Computed values

| compound | system | theory | median mean free path of heat-carrying phonons [nm] | median speed of heat-carrying phonons [km/s] | κ-weighted median phonon relaxation time [ps] |
|---|---|---|---|---|---|
| monoclinic Mo2BaTeO9 | calculated at 300 K | r²SCAN | 7.4 | 1.9 | 3.5 |
| orthorhombic W2C | calculated at 300 K | r²SCAN | 55 | 2.0 | 35 |